Relaxed structures from a DFT study of CH2CHCH adsorbed on Si-terminated NiSi2(111) precovered with 7.8 O per nm²

They can include metastable forms and reference structures, such as a clean host or a free molecule. Learned potentials proposed many of the starting structures, and made any amorphous part.

A slab (C3H4Ni36O9Si72), relaxed in rev-vdW-DF2 with the first 54 atoms held:
124
Lattice="11.5344 0 0 -5.7672 9.9891 0 0 0 27.5" pbc="T T F"
Si 0 2.22 6
Si 3.845 2.22 6
Si 7.69 2.22 6
Si -1.922 5.55 6
Si 1.922 5.55 6
Si 5.767 5.55 6
Si -3.845 8.879 6
Si 0 8.879 6
Si 3.845 8.879 6
Ni 1.922 1.11 6.785
Ni 5.767 1.11 6.785
Ni 9.612 1.11 6.785
Ni 0 4.44 6.785
Ni 3.845 4.44 6.785
Ni 7.69 4.44 6.785
Ni -1.922 7.769 6.785
Ni 1.922 7.769 6.785
Ni 5.767 7.769 6.785
Si 0 0 7.57
Si 3.845 0 7.57
Si 7.69 0 7.57
Si -1.922 3.33 7.57
Si 1.922 3.33 7.57
Si 5.767 3.33 7.57
Si -3.845 6.659 7.57
Si 0 6.659 7.57
Si 3.845 6.659 7.57
Si 1.922 1.11 9.139
Si 5.767 1.11 9.139
Si 9.612 1.11 9.139
Si 0 4.44 9.139
Si 3.845 4.44 9.139
Si 7.69 4.44 9.139
Si -1.922 7.769 9.139
Si 1.922 7.769 9.139
Si 5.767 7.769 9.139
Ni 0 0 9.924
Ni 3.845 0 9.924
Ni 7.69 0 9.924
Ni -1.922 3.33 9.924
Ni 1.922 3.33 9.924
Ni 5.767 3.33 9.924
Ni -3.845 6.659 9.924
Ni 0 6.659 9.924
Ni 3.845 6.659 9.924
Si 0 2.22 10.709
Si 3.845 2.22 10.709
Si 7.69 2.22 10.709
Si -1.922 5.55 10.709
Si 1.922 5.55 10.709
Si 5.767 5.55 10.709
Si -3.845 8.879 10.709
Si 0 8.879 10.709
Si 3.845 8.879 10.709
Si -1.917 3.342 12.284
Si 1.964 3.315 12.306
Si 5.742 3.329 12.281
Si -3.836 6.654 12.263
Si 0.014 6.67 12.299
Si 3.838 6.673 12.283
Si -1.896 9.947 12.306
Si -5.711 9.953 12.291
Si 1.916 9.982 12.281
Ni 0.025 2.215 12.969
Ni 7.658 2.218 13.034
Ni 1.939 5.542 13.046
Ni -1.92 5.57 13.029
Ni 5.756 5.583 13
Ni 3.86 8.896 13.002
Ni 3.871 2.169 13.113
Ni -3.797 8.805 13.113
Ni 0.029 8.868 13.118
Si 9.632 1.161 13.733
Si 0.014 4.421 13.81
Si 3.861 4.439 13.825
Si 7.654 4.471 13.765
Si 1.89 1.059 13.879
Si 1.953 7.732 13.925
Si 5.751 7.75 13.91
Si 5.8 1.061 14.027
Si -1.852 7.766 14.052
Si 3.865 9.025 15.323
Si 0.087 2.236 15.386
Si -2.007 5.603 15.408
Si 3.901 1.934 15.488
Si 7.634 2.154 15.498
Si 5.618 5.557 15.461
Si 1.922 5.566 15.571
Si -3.847 8.726 15.561
Si 0.093 9.062 15.605
Ni 9.726 1.209 15.94
Ni -0.133 4.436 16.022
Ni 7.618 4.48 15.953
Ni 1.894 0.985 16.145
Ni 3.688 4.29 16.051
Ni 2.099 7.803 16.167
Ni 5.653 7.805 16.205
Ni -1.788 7.7 16.424
Ni 7.686 0.127 16.68
O 4.896 2.717 16.694
Si 9.552 3.377 16.75
Si 7.577 6.578 16.982
Si -1.942 9.918 16.951
Si 5.224 9.851 17.41
Si 3.911 7.201 17.452
Si 0.334 5.662 17.746
O 0.834 0.621 17.788
O -0.504 6.989 17.998
C 2.725 8.664 18.031
O 8.879 3.049 18.237
Si 3.09 4.638 18.226
O 4.297 0.729 18.343
Si 4.863 2.28 18.327
Si 7.88 1.678 18.379
O 3.954 6.024 18.612
O 1.539 5.068 18.737
H 1.957 8.335 18.752
C 3.833 9.491 18.764
O 6.391 2.277 18.903
O 3.839 3.361 19.032
H 4.362 8.851 19.504
C 8.911 0.627 19.576
H 9.633 1.254 20.124
H 8.249 0.147 20.319

A slab (Ni36O9Si72), relaxed in rev-vdW-DF2 with the first 54 atoms held:
117
Lattice="11.5344 0 0 -5.7672 9.9891 0 0 0 27.5" pbc="T T F"
Si 0 2.22 6
Si 3.845 2.22 6
Si 7.69 2.22 6
Si -1.922 5.55 6
Si 1.922 5.55 6
Si 5.767 5.55 6
Si -3.845 8.879 6
Si 0 8.879 6
Si 3.845 8.879 6
Ni 1.922 1.11 6.785
Ni 5.767 1.11 6.785
Ni 9.612 1.11 6.785
Ni 0 4.44 6.785
Ni 3.845 4.44 6.785
Ni 7.69 4.44 6.785
Ni -1.922 7.769 6.785
Ni 1.922 7.769 6.785
Ni 5.767 7.769 6.785
Si 0 0 7.57
Si 3.845 0 7.57
Si 7.69 0 7.57
Si -1.922 3.33 7.57
Si 1.922 3.33 7.57
Si 5.767 3.33 7.57
Si -3.845 6.659 7.57
Si 0 6.659 7.57
Si 3.845 6.659 7.57
Si 1.922 1.11 9.139
Si 5.767 1.11 9.139
Si 9.612 1.11 9.139
Si 0 4.44 9.139
Si 3.845 4.44 9.139
Si 7.69 4.44 9.139
Si -1.922 7.769 9.139
Si 1.922 7.769 9.139
Si 5.767 7.769 9.139
Ni 0 0 9.924
Ni 3.845 0 9.924
Ni 7.69 0 9.924
Ni -1.922 3.33 9.924
Ni 1.922 3.33 9.924
Ni 5.767 3.33 9.924
Ni -3.845 6.659 9.924
Ni 0 6.659 9.924
Ni 3.845 6.659 9.924
Si 0 2.22 10.709
Si 3.845 2.22 10.709
Si 7.69 2.22 10.709
Si -1.922 5.55 10.709
Si 1.922 5.55 10.709
Si 5.767 5.55 10.709
Si -3.845 8.879 10.709
Si 0 8.879 10.709
Si 3.845 8.879 10.709
Si 7.684 0.003 12.312
Si -1.895 3.31 12.251
Si 2.02 3.269 12.308
Si 5.791 3.302 12.305
Si 3.806 6.65 12.305
Si 7.677 6.63 12.253
Si -0.015 6.658 12.259
Si 5.778 9.92 12.305
Si -1.882 9.978 12.293
Ni 0.061 2.179 12.972
Ni 7.748 2.218 13.021
Ni -1.935 5.554 12.996
Ni 5.746 5.559 13.014
Ni -3.801 8.785 13.047
Ni 0.003 8.866 13.048
Ni 1.837 5.463 13.054
Ni 3.829 8.867 13.107
Ni 3.971 2.182 13.209
Si 1.976 1.034 13.703
Si 9.67 1.141 13.832
Si 7.65 4.439 13.786
Si 3.853 4.457 13.848
Si 1.885 7.715 13.789
Si -0.126 4.346 13.884
Si 5.791 7.769 13.909
Si -1.845 7.757 13.997
Si 5.897 1.026 14.121
Si 0.196 2.188 15.346
Si -2.096 5.568 15.341
Si 7.69 2.218 15.438
Si 1.359 5.473 15.46
Si 5.653 5.7 15.482
Si 0.122 8.794 15.535
Si -3.652 8.876 15.507
Si 3.727 9.098 15.629
Ni 2.092 1.133 15.898
Si 3.462 2.882 15.89
Ni 7.55 4.513 16.016
Ni 3.451 5.116 16.003
Ni 2.06 7.578 16.002
Ni 9.807 1.322 16.091
Ni -0.508 4.188 16.202
Ni 5.867 7.979 16.166
Ni -1.805 7.616 16.323
Ni 7.481 0.198 16.497
Si 0.072 0.108 16.916
Si 7.608 6.625 16.941
O 4.686 2.5 16.979
Si 4.094 7.023 17.084
Si 9.159 3.35 17.18
Si 0.145 5.641 17.729
O -0.664 7.006 17.888
Si 2.268 0.884 17.999
Si 7.315 1.492 18.334
Si 3.052 5.104 18.275
O 0.802 0.347 18.5
Si 4.516 2.498 18.614
O 8.486 2.682 18.57
O 1.443 5.274 18.707
O 3.8 6.563 18.671
O 3.407 1.325 19.07
O 3.831 3.9 19.113
O 5.999 2.128 19.162
